Compound & System & Functional & Remark & Result \\
\hline
the gas-phase reaction HfCpCl3 + Si(OCH3)(OSiH3)3 → Hf(OSi(OSiH3)3)CpCl2 + CH3Cl & second reactant: a molecular model of a methoxy group; surface modeled: silica & PBE0-D3(BJ)//ωB97X-D3(BJ) & not checked against measurements & ΔH of reaction at 298 K -31.0 kJ/mol \\
gas-phase reaction HMe-amd → CH3NHC(CH3)N + CH3 & HMe-amd: N,N'-dimethylacetamidine & r²SCAN-D4//PBE0-D3(BJ) & - & molar reaction enthalpy at 298 K 292.1 kJ/mol \\
gas-phase reaction SeH(tBu) → Se + isobutane & - & ωB97M-V//PBE0-D3(BJ) & not checked against measurements & enthalpy change of the reaction at 298 K 157.0 kJ/mol; Gibbs free energy of reaction at 298 K and 1 bar 121 kJ/mol; Gibbs free energy of reaction at 500 K and 1 bar 98 kJ/mol; Gibbs free energy of reaction at 700 K and 1 bar 75 kJ/mol \\
the gas-phase reaction ZnH(SH) → Zn + H2S & - & ωB97M(2)//PBE0-D3(BJ) & not checked against measurements & enthalpy change of the reaction at 298 K 75.4 kJ/mol \\